Calculated properties

Task: estimate the r²SCAN+rVV10 result for Si-doped monoclinic Hf0.5Zr0.5O2 (P21/c) with 6.25% of cation sites substituted (in-plane lattice fixed to the polar phase's (001) plane at +2% biaxial strain, most stable orientation of this phase, one Hf15Zr15Si2O64 special quasirandom structure).
Answer: mean Born effective charge of Si 4.06 e, mean Born effective charge of Hf 5.14 e, mean Born effective charge of Zr 5.22 e and mean Born effective charge of O -2.55 e

Q: What does r²SCAN+rVV10 give for Si-doped monoclinic HfO2 (P21/c) with 6.25% of cation sites substituted (in-plane lattice fixed to the polar phase's (111) plane at 0% biaxial strain, most stable orientation of this phase, one Hf30Si2O64 special quasirandom structure) (remark: the monoclinic phase is strongly distorted)?
A: The mean Born effective charge of Si is 4.13 e, the mean Born effective charge of Hf is 5.18 e and the mean Born effective charge of O is -2.56 e.

Task: estimate the r²SCAN+rVV10 result for ZrO2:Si (Pca2₁, Si on 6.25% of cation sites) ((001) epitaxial film, -1% biaxial strain, alloy modeled by one Zr30Si2O64 SQS).
Answer: mean Born effective charge of Si 4.16 e, mean Born effective charge of Zr 5.34 e and mean Born effective charge of O -2.63 e